Simulation summary

According to hybrid DFT (HSE06), Mg3Hf4Zr2 (space group P-1) (at 3 GPa) has a calculated band gap of 0.00 eV. According to HSE06+D3, BClBrI (space group No. 11) (at 1 GPa) has a lattice constant a of 6.420 Å, a lattice constant b of 6.833 Å, a lattice constant c of 6.433 Å, a density of 3.387 g/cm³, a mean distance to the nearest neighbour of 1.863 Å and a shortest distance from B to its first shell of neighbours of 1.726 Å. At the DFT (LDA) level, ZrRhPtAu (space group No. 47) shows a density of states within about 0.2 eV of the Fermi level of 0.111 states/eV per atom. According to r2SCAN+rVV10, ZrIr$_{2}$Pd (space group No. 123) has a density of states within about 0.2 eV of the Fermi level of 0.613 states/eV per atom and a mean Fermi velocity of 5.106 10⁵ m/s. At the mBEEF level, MgMnCr4Se8 (space group F-43m) shows a net moment of 1.21 μB/atom. At the WC level, Cd$_{4}$Zn$_{3}$S$_{5}$Te$_{2}$ (space group No. 160) shows a calculated band gap of 0.00 eV. According to DFT (r2SCAN), LaAgMo$_{2}$O$_{8}$ (space group No. 82) (at 10 GPa) has a lattice constant a of 5.231 Å, a lattice constant c of 11.08 Å, a density of 6.207 g/cm³, a mean distance to the nearest neighbour of 1.879 Å, a shortest distance from Ag to its first shell of neighbours of 2.416 Å and a longest distance from Ag to its first shell of neighbours of 2.473 Å. According to hybrid DFT (HSE06), Mg$_{7}$S$_{2}$Se$_{3}$Te$_{2}$ (space group No. 160) ((0001)-plane biaxial strain: +1%) has a calculated smallest direct gap of 2.284 eV.